Calculated properties

Crystal; Space group; Case; Method; Remark; Electron affinity (EA) [eV]; measured
monoclinic yttrium oxide(001) slab; C2/m; 14.0-Å-thick slab; GGA-PBEsol; -; 1.50; Y2O3 (Ia-3): electron affinity = 1.84 eV
KCl3; P-1; (001) surface, 7.6 Å film; DFT-LDA; -; 4.69; -
ordered In0.8Ga0.2As(100) slab; I-4m2; 8.5-Å-thick slab; BEEF-vdW; -; 4.31; -
americium(III) chloride(10-10) slab; P6_3/m; 12.7-Å-thick slab; HSE06 hybrid DFT; doubtful; 5.50; -
strontium nickel fluoride SrNiF4; Cmc2_1; (010) surface, 14.3-Å-thick slab; r2SCAN+rVV10; not the ground state; 3.37; -
manganese tin telluride MnSn4Te5; I4; (110) surface, 20.7-Å-thick slab; r2SCAN+rVV10; not the ground state; 4.02; -
tetragonal double perovskite strontium zinc tungstate(100) slab; -; 11.1-Å-thick slab; HSE12s; -; 2.61; -
rubidium copper zirconium sulfide Rb2Cu2ZrS4; C2/m; (010) surface, 5.7-Å-thick slab; MVS; -; 2.28; -
ordered In0.5Ga0.5F3(11-20) slab; R-3; 7.8-Å-thick slab; GGA-PBEsol; -; 6.31; -
scandium hafnium tantalum oxide ScHfTaO6; P4_2nm; (100) surface, 4.8-Å-thick slab; r2SCAN+D3(BJ)-ATM; -; 3.52; -
MgCd2SSe2; Cmc21; (100) surface, 6.3 Å film; HSE03; -; 3.68; -
LiPF6; Fm-3m; (110) surface, 12.9 Å film; GGA-PBEsol; -; 2.15; -
strontium gallium phosphide SrGaP; Pnma; (110) surface, 7.7-Å-thick slab; HISS+SOC; -; 2.90; -
AgZn2GaS4; I-42m; (100) surface, 11.0 Å film; HISS; -; 4.33; -
ordered CdSe0.2Te0.8(100) slab; I-4m2; 9.1-Å-thick slab; DFT-LDA; -; 4.34; -
CuAsO2; P-1; two-dimensional crystal, N = 3 layers; HSE06+D3(BJ); -; 2.68; -
strontium yttrium gold selenide SrYAuSe3; -; film with its surfaces parallel to the (010) planes, thickness: approx. 8 Å, indexing: ordered cell; DFT-LDA; -; 4.04; -
Cs3ReO4; I-42m; (100) surface, 6.7 Å film; HSE06 hybrid DFT; -; 1.20; -
MnBiS2Br(100) slab; C2/m; 6.2-Å-thick slab; HISS; not the ground state; 3.79; -
MgGeO3; -; (110) film, about 8 Å thick, with S for the outermost O; HISS; -; 4.71; -
titanium ruthenium nickel antimonide Ti2RuNiSb2; I-42d; (110) surface, 10.6-Å-thick slab; HSE06 hybrid DFT; -; 3.85; -
aluminum niobate(001) slab; P2/c; 7.3-Å-thick slab; DFT-LDA; -; 4.22; -
VPt3S2Se6; Pm; two-dimensional crystal, thickness 1 layer; HSE12s; -; 5.04; -
TiP2O6F2; P-3; two-dimensional crystal, N = 2 layers; DFT-LDA; -; 5.42; -
ordered Hf0.25Zr0.25Ti0.5S2; C2/m; two-dimensional crystal, N = 2 layers; r2SCAN+D3(BJ); -; 5.72; -
LiInI4O12; -; Ge substituting for I (site 2 of 2) in a sheet, 1 in 8; HISS; doubtful; 5.94; -
CsKCd2Sb2; P-3m1; (11-20) surface, 4.8 Å film; TASK; -; 0.77; -
cesium sodium telluride CsNaTe; P4/nmm; (100) surface, 10.5-Å-thick slab; HSE06 hybrid DFT; -; 1.53; -
ordered Mg0.5Cd0.5S0.5Te0.5(11-20) slab; R3m; 8.6-Å-thick slab; GGA-PBEsol; -; 3.83; -
Al2BAs3(100) slab; I-4m2; 3.8-Å-thick slab; DFT-LDA; -; 4.12; -
cadmium diarsenide(001) slab; P4_12_12; 5.1-Å-thick slab; GGA-PBEsol; -; 3.56; -
ordered Cd0.5Hg0.5S(010) slab; Pmc2_1; 7.2-Å-thick slab; HSE06 hybrid DFT; -; 4.45; -